formula	symmetry	system	functional	result
ordered Sc0.25In0.5Al0.25N	Cmmm	-	PET-OMat-S (machine-learned potential)	highest phonon frequency at q = 0 for the cell used in the calculation 608.1 1/cm
ordered PtGe0.5Si0.5	Pmn2_1	-	PET-MAD-S 1.6 (machine-learned potential)	highest phonon frequency at q = 0 for the cell used in the calculation 373.1 1/cm
ScTaO4	Cmc2_1	-	PBEsol	highest phonon frequency at q = 0 for the cell used in the calculation 960.2 1/cm
cubic double perovskite Sr2NiWO6	-	-	PET-OMat-S (machine-learned potential)	highest phonon frequency at q = 0 for the cell used in the calculation 837.6 1/cm
AlGa3B4N4As4	P-6m2	-	MACE-MPA-0+D3(BJ) (machine-learned potential)	highest phonon frequency at q = 0 for the cell used in the calculation 740.7 1/cm
CdSnAsP	I212121	-	PET-OMat-S (machine-learned potential)	highest phonon frequency at q = 0 for the cell used in the calculation 306.1 1/cm; energy relative to the composition-weighted average of CdSnAs2 and CdSnP2 in their I-42d forms 5.091 meV per atom
InAlSb2	P-4m2	-	r2SCAN	highest phonon frequency at q = 0 for the cell used in the calculation 312.7 1/cm
MgTiO3	R32	-	PBEsol	highest phonon frequency at q = 0 for the cell used in the calculation 691.0 1/cm
Cu2SeSO8	Amm2	-	SevenNet-0 (machine-learned potential)	highest phonon frequency at q = 0 for the cell used in the calculation 955.7 1/cm
Rb2ZrF6	P-3m1	-	r2SCAN	highest phonon frequency at q = 0 for the cell used in the calculation 578.3 1/cm
K3NaTeSeO8	P3m1	-	MACE-MPA-0 (machine-learned potential)	highest phonon frequency at q = 0 for the cell used in the calculation 827.3 1/cm
Sn3PbS4	Pm-3m	-	MACE-MPA-0 (machine-learned potential)	highest phonon frequency at q = 0 for the cell used in the calculation 130.2 1/cm
ordered Si0.5Sn0.125Ge0.375	P-43m	-	PET-OMAD-S (machine-learned potential)	highest phonon frequency at q = 0 for the cell used in the calculation 392.0 1/cm; energy relative to the composition-weighted average of SiGe and SiSn in their F-43m forms 23.62 meV per atom
Ca2Ti2O5S	Amm2	-	SevenNet-0 (machine-learned potential)	highest phonon frequency at q = 0 for the cell used in the calculation 813.8 1/cm
chalcopyrite MgSiAs2	I-42d	-	WC	highest phonon frequency at q = 0 for the cell used in the calculation 393.5 1/cm
zinc-blende GaSb	F-43m	-	r2SCAN	highest phonon frequency at q = 0 for the cell used in the calculation 221.9 1/cm
BaPbTi2O6	I4mm	-	r2SCAN	highest phonon frequency at q = 0 for the cell used in the calculation 807.0 1/cm
PaSO	F-43m	-	MACE-MPA-0 (machine-learned potential)	highest phonon frequency at q = 0 for the cell used in the calculation 362.0 1/cm
ilmenite-type ZnSnO3	R-3	-	PBE	highest phonon frequency at q = 0 for the cell used in the calculation 583.7 1/cm
ordered Al0.5Ga0.5P	P-4m2	-	PBEsol+D3	highest phonon frequency at q = 0 for the cell used in the calculation 442.0 1/cm; energy relative to the composition-weighted average of GaP and AlP in their F-43m forms 2.811 meV per atom
Zn2SeS	P-4m2	-	PET-MAD-S 1.6 (machine-learned potential)	highest phonon frequency at q = 0 for the cell used in the calculation 295.5 1/cm; energy relative to the composition-weighted average of ZnS and ZnSe in their F-43m forms 10.92 meV per atom
CsKAgInCl6	F-43m	-	LDA	highest phonon frequency at q = 0 for the cell used in the calculation 305.9 1/cm
Sc3AlN4	Pm-3m	-	PET-OMAD-S (machine-learned potential)	highest phonon frequency at q = 0 for the cell used in the calculation 572.9 1/cm; energy relative to the composition-weighted average of ScN and AlN in their Fm-3m forms 126.3 meV per atom
TiS3	-	sheet	PBE	highest phonon frequency at q = 0 for the cell used in the calculation 544.6 1/cm